formula & case & theory & remark & result \\
\hline
polar o-ZrO$_{2}$ with 6.25% of the cations replaced by In and 1.56% of the O sites left vacant as compensation & stress-free, one quasi-random Zr30In2O63 cell, uniform polarization reversal with oxygen crossing the cation planes, through Pbcm & r2SCAN+rVV10 & not checked against measurements & ΔE$_{sw}$ (switching barrier) 145.5 meV per formula unit; energy offset of the reversed-polarization state from the starting state, without dopant migration 11.1 meV per formula unit; P$_{sp}$ (half the switching charge along c) 67.2 μC cm⁻² \\
polar o-Hf$_{0.5}$Zr$_{0.5}$O$_{2}$ with 6.25% of the cations replaced by Y and 1.56% of the O sites left vacant as compensation & (001) film at -2% biaxial strain, one quasi-random Hf15Zr15Y2O63 cell, uniform polarization reversal with oxygen crossing the cation planes, through Pbcm & r2SCAN & not checked against measurements & ΔE$_{sw}$ (switching barrier) 146.6 meV per formula unit; energy offset of the reversed-polarization state from the starting state, without dopant migration 2.9 meV per formula unit; P$_{sp}$ (half the switching charge along c) 66.6 μC cm⁻² \\
wurtzite AlN co-doped with Mg (16.7% of cation sites) and Hf (16.7% of cation sites) & stress-free, one quasi-random Al32Mg8Hf8N48 cell, uniform polarization reversal through the layered hexagonal structure & LDA & not checked against measurements & ΔE$_{sw}$ (switching barrier) 70.7 meV per formula unit; energy offset of the reversed-polarization state from the starting state, without dopant migration -6.7 meV per formula unit; P$_{sp}$ (half the switching charge along c) 116.3 μC cm⁻² \\
Pca2₁ HfO$_{2}$ with 12.5% Sc on cation sites and 6.25% F on anion sites & stress-free, one quasi-random Hf28Sc4O60F4 cell, uniform polarization reversal with the polar and spacer layers swapping roles & HSE06 on r2SCAN+rVV10 geometries & not checked against measurements; may be too low, as this method's own top may lie elsewhere; another path to the same state is lower & ΔE$_{sw}$ (switching barrier) 72.1 meV per formula unit \\
Ce-doped o-ZrO$_{2}$ (Pca2₁) at 12.5% of the cation sites, with the dopants layered in successive adjacent cation planes perpendicular to b & stress-free, Zr28Ce4O64 cell, lowest unconstrained path found for polarization reversal in 32 formula units & r2SCAN & not checked against measurements & ΔE$_{sw}$ (switching barrier) 18.8 meV per formula unit \\
Zr-doped o-HfO$_{2}$ (Pca2₁) at 50% of the cation sites, with the dopants layered in successive adjacent cation planes perpendicular to b & stress-free, Hf16Zr16O64 cell, lowest unconstrained path found for polarization reversal in 32 formula units & LDA & not checked against measurements & ΔE$_{sw}$ (switching barrier) 58.0 meV per formula unit \\
Zr-doped o-HfO$_{2}$ (Pca2₁) at 75% of the cation sites, with the dopants layered in successive adjacent cation planes perpendicular to a & stress-free, Zr24Hf8O64 cell, uniform polarization reversal through the tetragonal structure & HSE06 on r2SCAN+rVV10 geometries & not checked against measurements & ΔE$_{sw}$ (switching barrier) 49.4 meV per formula unit \\
polar o-ZrO$_{2}$ co-doped on the cation sublattice with Sc (6.25%) and Ta (6.25%) & stress-free, one quasi-random Zr28Sc2Ta2O64 cell, uniform polarization reversal through the tetragonal structure & PBEsol & not checked against measurements & ΔE$_{sw}$ (switching barrier) 45.2 meV per formula unit; energy offset of the reversed-polarization state from the starting state, without dopant migration -0.7 meV per formula unit; P$_{sp}$ (half the switching charge along c) 54.7 μC cm⁻² \\
wurtzite AlN co-doped with Mg (12.5% of cation sites) and Ti (12.5% of cation sites) & stress-free, one quasi-random Al36Mg6Ti6N48 cell, lowest unconstrained path found for polarization reversal in 48 formula units & r2SCAN+rVV10 & not checked against measurements & ΔE$_{sw}$ (switching barrier) 70.4 meV per formula unit \\
wurtzite AlN & (0001) film at +3% biaxial strain, lowest unconstrained path found for polarization reversal in 48 formula units & HSE06 on r2SCAN+rVV10 geometries & not checked against measurements & ΔE$_{sw}$ (switching barrier) 79.1 meV per formula unit \\
polar o-Hf$_{0.5}$Zr$_{0.5}$O$_{2}$ with 6.25% of the cations replaced by Ti & (111) film at +2% biaxial strain, one quasi-random Hf15Zr15Ti2O64 cell, lowest unconstrained path found for polarization reversal in 32 formula units & PBEsol & not checked against measurements & ΔE$_{sw}$ (switching barrier) 33.0 meV per formula unit \\
polar o-ZrO$_{2}$ with 3.12% of the cations replaced by Ce & stress-free, one quasi-random Zr31CeO64 cell, uniform polarization reversal through the tetragonal structure & r2SCAN & not checked against measurements & ΔE$_{sw}$ (switching barrier) 35.7 meV per formula unit; energy offset of the reversed-polarization state from the starting state, without dopant migration -0.1 meV per formula unit; P$_{sp}$ (half the switching charge along c) 50.3 μC cm⁻² \\